First-principles data

We ran one-shot HSE06 on r²SCAN+rVV10 orbitals and geometries on a free-standing (111) film of 5 cation layers cut from non-polar orthorhombic (Pbcn) Hf0.5Zr0.5O2 (indexed on a 4.9 × 5.7 × 5.2 Å cell, Hf and Zr in alternate planes, with 4 H2O taken up on each face per 48 Å² cell) (remark: the same calculation in r2SCAN+rVV10 missed its lab check; the bare film is only metastable) and found that its [E(slab + n H2O) − E(bare slab) − n E(H2O)]/n is -1.148 eV.
When a freestanding (101)-oriented ZrO2 thin film 8 cation layers thick, cut from the ferroelectric orthorhombic Pca2_1 phase (polar axis c, with 1 × (O added as a peroxide) on each face per 37 Å² cell) is calculated with one-shot HSE06 on r²SCAN+rVV10 orbitals and geometries (remark: not checked against measurements; includes the effect of the field from its faces' net charge; the bare film is only metastable; it may have no barrier to the lower form; only metastable), the ΔE_rxn for bare film + O2 → surface peroxide, per O added (negative if exothermic) is 0.085 eV.
When a freestanding (010)-oriented HfO2 thin film 6 cation layers thick, cut from the ferroelectric orthorhombic Pca2_1 phase (polar axis c, with 1 × (3 O replaced by 2 N) on each face per 26 Å² cell) is calculated with HSE06 on r²SCAN+rVV10 geometries (remark: not checked against measurements; the bare film is only metastable), the reaction energy ΔE of the bare slab with NH3, giving off H2O, per 3 O removed and 2 N incorporated (ΔE < 0 favourable) is 4.537 eV and the ΔIP vs. bare film (bulk VBM reference, mean of both surfaces) is -0.31 eV.